RPBE on r2SCAN geometries predicts that vacancy-mediated migration of Rh in tungsten carbide (WC) (P-6m2) (substituting for W, as a complex with a vacant W site) (remark: the same calculation in r2SCAN missed its lab check) has a Q at fixed vacancy concentration of 3.21 eV.